With HSE03, we obtain for the (100) surface of Hf2Co2Au (P4/mbm) (3.5 Å slab) (remark: doubtful: it includes the strain energy of another functional's geometry) a γ_surf of 1.37 J/m².

Calculations on the (11-20) surface of potassium hexafluoroarsenate(V) (R-3m) (15.0 Å slab) with PET-MAD-S 1.6 (machine-learned potential) yield a γ_surf of 0.12 J/m².

With SevenNet-l3i5 (machine-learned potential), we obtain for the (11-20) surface of NbPtGe (P-6m2) (10.8 Å film) a γ_surf of 1.05 J/m².

Calculations on the (11-20) surface of zinc germanium dinitride (R3m) (4.8 Å slab) with PBEsol yield a γ_surf of 1.50 J/m².

Calculations on the (001) surface of IrPt (I4_1/amd) (7.8 Å slab) with optPBE-vdW (remark: doubtful: it includes the strain energy of another functional's geometry) yield a γ_surf of 2.41 J/m².

Calculations on the (110) surface of VW3 (Fm-3m) (4.4 Å slab) with mBEEF (remark: doubtful: it includes the strain energy of another functional's geometry) yield a γ_surf of 3.29 J/m².

Calculations on the (010) surface of Mg2Au3Ag3 (Immm) (9.6 Å slab) with mBEEF (remark: doubtful: it includes the strain energy of another functional's geometry) yield a γ_surf of 0.68 J/m².

Calculations on the (11-20) surface of MgTi5 (P-6m2) (7.3 Å slab) with r2SCAN yield a γ_surf of 1.77 J/m².

Calculations on the (100) surface of CaNi2Ga2 (I4/mmm) (4.1 Å slab) with LDA (remark: doubtful: it includes the strain energy of another functional's geometry) yield a γ_surf of 1.37 J/m².

With LDA, we obtain for the (100) surface of BaRhGe3 (I4mm) (11.3 Å slab) (remark: doubtful: it includes the strain energy of another functional's geometry) a γ_surf of 1.06 J/m².

Calculations on the (100) surface of titanium monosilicide (Cmmm) (5.4 Å slab) with rVV10 yield a γ_surf of 1.75 J/m².

Calculations on the (11-20) surface of SrAlSiH (P3m1) (16.8 Å slab) with r2SCAN+D3(BJ) yield a γ_surf of 1.16 J/m².

Calculations on the (110) surface of InAl5 (P4/mmm) (6.3 Å slab) with HSE03 (remark: doubtful: it includes the strain energy of another functional's geometry) yield a γ_surf of 0.70 J/m².

With HISS, we obtain for the (100) surface of InAl2N3 (Imm2) (9.6 Å slab) (remark: doubtful: it includes the strain energy of another functional's geometry) a γ_surf of 2.06 J/m².

With PBEsol, we obtain for the (010) surface of Ca3Co4Ga2 (C2/m) (8.2 Å slab) a γ_surf of 1.36 J/m².

With LDA, we obtain for the (11-20) surface of HgPbO3 (R-3) (8.7 Å film) (remark: doubtful: it includes the strain energy of another functional's geometry) a γ_surf of 0.89 J/m².